DFT results

Crystal	Symmetry	Functional	Result
YAu2	Cmcm	r²SCAN	density of states at the Fermi energy including spin-orbit interaction 0.52 per eV per atom
Hf6FePt2	Amm2	r²SCAN	density of states at the Fermi energy including spin-orbit interaction 0.87 per eV per atom; cohesive energy Ec including the spin-orbit interaction 6.19 eV atom⁻¹
ScIr2Si2	I4/mmm	r²SCAN	density of states at the Fermi energy including spin-orbit interaction 0.38 per eV per atom; cohesive energy Ec including the spin-orbit interaction 6.25 eV atom⁻¹
Au5In	C2/m	r²SCAN	density of states at the Fermi energy including spin-orbit interaction 0.31 per eV per atom
Au2PdAl	Cmcm	r²SCAN	density of states at the Fermi energy including spin-orbit interaction 0.31 per eV per atom
Ca5Pb3	P63/mcm	r²SCAN	density of states at the Fermi energy including spin-orbit interaction 0.77 per eV per atom
W4Cr3	P6/mmm	r²SCAN	density of states at the Fermi energy including spin-orbit interaction 0.65 per eV per atom; cohesive energy Ec including the spin-orbit interaction 5.63 eV atom⁻¹
NdOs2	P6_3/mmc	r²SCAN	density of states at the Fermi energy including spin-orbit interaction 0.97 per eV per atom
BaAuInGa2	Imm2	r²SCAN	density of states at the Fermi energy including spin-orbit interaction 0.40 per eV per atom
AuSbTe2	R-3m	r2SCAN+rVV10	density of states at the Fermi energy including spin-orbit interaction 0.33 per eV per atom
LaFe4Sn6	I-42m	r²SCAN	density of states at the Fermi energy including spin-orbit interaction 0.40 per eV per atom
Y8GeSb3Te4	R-3m	r2SCAN+rVV10	density of states at the Fermi energy including spin-orbit interaction 0.35 per eV per atom
Sr2CaPt4Zn3	P-4m2	r²SCAN	density of states at the Fermi energy including spin-orbit interaction 0.32 per eV per atom
Ca2Pt2Ge	Fdd2	r²SCAN	density of states at the Fermi energy including spin-orbit interaction 0.35 per eV per atom
Zr2RhAu	Amm2	r²SCAN	density of states at the Fermi energy including spin-orbit interaction 0.63 per eV per atom
HfZrTiNi3PdAs4	Pm	r²SCAN	density of states at the Fermi energy including spin-orbit interaction 0.15 per eV per atom